Co2AsTe2 [P63/mmc, no. 194], free-standing 2D crystal, layer number N = 1 | HSE03 (remark: doubtful) | work function 4.98 eV
Ga4PdPtSc2 [Amm2, no. 38], (010) surface plane, 10.6 Å thick | DFT-PBEsol | work function 4.43 eV
ZnPtSr2 [Amm2, no. 38], (010) surface plane, 4.4 Å thick | r²SCAN-L | work function 2.49 eV
ZnAg2Sc [P4mm, no. 99], (110) surface plane, 4.7 Å thick | DFT (LDA) | work function 3.81 eV
ZnIn2S4, Cd substituting for In (4-fold site) in a sheet, 1 in 8 | DFT-HSE06 (remark: doubtful) | work function 6.16 eV
Nb2WSi2 [P4/mbm], (100) surface, 13.1 Å film | HSE12s | work function 4.49 eV
Pd8CuIn2, (100) film, about 13 Å thick (on the ordered crystal's own axes) | DFT-r2SCAN | work function 4.43 eV
GeTe (germanium(II) telluride), film, in (100) orientation,, thickness ~12 Å, Cd replacing the outermost Ge atoms | DFT (LDA) (remark: doubtful) | work function 4.93 eV
InAuZr, film, in (10-10) orientation,, roughly 12 angstroms thick, using the ordered phase's crystallographic axes, outermost gold atoms replaced by silver | rMS-RPBEl | work function 3.70 eV
Ti3NbRu4 [P4/mmm], (110) surface, 10.8 Å film | DFT-PBEsol | work function 4.57 eV
PdMn2Sc3Ge3 [Amm2, no. 38], (010) surface plane, 16.9 Å thick | DFT-r2SCAN (remark: not the ground state; doubtful) | work function 3.37 eV
PdSr3Ba [Cmc21, no. 36], (110) surface plane, 22.2 Å thick | DFT-PBEsol | work function 2.33 eV
Y4CuZn2Ga [R-3m], (11-20) surface, 4.9 Å film | DFT-r2SCAN | work function 3.36 eV
Ta2Mo3 [P4/mmm], (101) surface, 12.5 Å film | HSE12s | work function 3.61 eV
MnSeF [P3m1, no. 156], free-standing 2D crystal, 3-layer stack | DFT-HSE06 (remark: doubtful) | work function 6.05 eV
NbW, (010) film, about 11 Å thick ({100} on the underlying cubic axes), with Re for the outermost W | DFT-r2SCAN | work function 3.97 eV